Computed values

We ran HSE on the Al2Ga2YLa (11-20) surface (P-3m1) (thickness t = 4.3 Å) and found that its density of states within about 0.2 eV of the Fermi energy is 0.330 states/eV per atom.

We ran BEEF-vdW on Mg4Pt2PdAu (R-3m) and found that its density of states within about 0.2 eV of the Fermi energy is 0.359 states/eV per atom.

When the Ga3PdSc4 (110) surface (P4/mmm) (thickness t = 7.0 Å) is calculated with GGA-PBEsol, the density of states within about 0.2 eV of the Fermi energy is 1.112 states/eV per atom.

When the Al2C (11-20) surface (P63/mmc) (thickness t = 9.3 Å) is calculated with vdW-DF-C09, the density of states within about 0.2 eV of the Fermi energy is 0.091 states/eV per atom.

We ran r²SCAN on the (010) surface of Au3Sn2Sb (C2/c) (8.5 Å film) and found that its density of states within about 0.2 eV of the Fermi energy is 0.443 states/eV per atom.

We ran GGA-PBEsol on a film with its surfaces parallel to the (001) planes of InAgAu (~9 Å thick, outermost Au replaced by Ni) (remark: doubtful) and found that its density of states within about 0.2 eV of the Fermi energy is 0.570 states/eV per atom.

When Ba2Ca3Ag2 (C2/m) is calculated with optB86b-vdW, the density of states within about 0.2 eV of the Fermi energy is 0.914 states/eV per atom.

When a free-standing 2D crystal of RhNb2S6 (C2/m) (2L) is calculated with rVV10, the density of states within about 0.2 eV of the Fermi energy is 0.310 states/eV per atom.

When TaWVC3 (P3m1) is calculated with GGA-PBEsol, the density of states within about 0.2 eV of the Fermi energy is 0.483 states/eV per atom, the Hill shear modulus is 210.8 GPa, the Young's modulus (Voigt–Reuss–Hill average) is 526.1 GPa, the stiffness matrix element C11 is 621.8 GPa, the stiffness matrix element C12 is 184.6 GPa and the stiffness matrix element C13 is 239.6 GPa.

We ran mBEEF on the InFeHf2 (110) surface (P4/mmm) (thickness t = 4.3 Å) and found that its density of states within about 0.2 eV of the Fermi energy is 0.885 states/eV per atom.

We ran HSEsol on the Nb4TaSi3 (100) surface (I4/mcm) (thickness t = 10.0 Å) and found that its density of states within about 0.2 eV of the Fermi energy is 0.561 states/eV per atom.

We ran WC on the (100) surface of ScZrSi (P4/nmm) (4.0 Å film) and found that its density of states within about 0.2 eV of the Fermi energy is 1.485 states/eV per atom.

When a film with its surfaces parallel to the (001) planes of Co2Zr2Sc3 (thickness t ≈ 15 Å (ordered-cell indices)) is calculated with HSE, the density of states within about 0.2 eV of the Fermi energy is 0.955 states/eV per atom.

We ran HSE on the (110) surface of AgCuAl3 (I4mm) (11.9 Å film) (remark: doubtful) and found that its density of states within about 0.2 eV of the Fermi energy is 0.409 states/eV per atom.

When the AgPtLa2Mg4 (110) surface (Amm2) (thickness t = 9.7 Å) is calculated with r²SCAN+D3(BJ), the density of states within about 0.2 eV of the Fermi energy is 0.708 states/eV per atom.

We ran HISS on the Cu2Ag2Co3 (100) surface (I4mm) (thickness t = 5.3 Å) and found that its density of states within about 0.2 eV of the Fermi energy is 0.256 states/eV per atom, its spin polarization near the Fermi level is -1.79 % and its highest spin moment of any atom is 2.005 Bohr magnetons.

We ran HSE06+D3(BJ) on Ta2S (P4/nmm) and found that its density of states within about 0.2 eV of the Fermi energy is 0.448 states/eV per atom.

When a (11-20) film of CoNiCu3 (about 7 Å thick, with Pt for the outermost Co) is calculated with BLYP, the density of states within about 0.2 eV of the Fermi energy is 0.747 states/eV per atom, the spin polarization near the Fermi level is -50.84 % and the highest spin moment of any atom is 1.610 Bohr magnetons.

We ran vdW-DF-cx on Y4ScS4 (I4/m) and found that its density of states within about 0.2 eV of the Fermi energy is 0.639 states/eV per atom.

We ran r²SCAN on the NbTi (110) surface (P4/mmm) (thickness t = 9.7 Å) and found that its density of states within about 0.2 eV of the Fermi energy is 1.490 states/eV per atom.

We ran GGA-PBEsol on a film with its surfaces parallel to the (001) planes of LaSi (~12 Å thick, outermost La replaced by Sr) and found that its density of states within about 0.2 eV of the Fermi energy is 0.824 states/eV per atom.

We ran rMS-RPBEl on the Mo2HfN3 (10-10) surface (P6322) (thickness t = 8.7 Å) and found that its density of states within about 0.2 eV of the Fermi energy is 0.459 states/eV per atom.

When a (11-20) film of BaAuGa2 (about 9 Å thick (on the ordered crystal's own axes)) is calculated with r²SCAN, the density of states within about 0.2 eV of the Fermi energy is 0.485 states/eV per atom.

When Sr3Ni3Ga4 (R3m) is calculated with HSE, the density of states within about 0.2 eV of the Fermi energy is 0.189 states/eV per atom.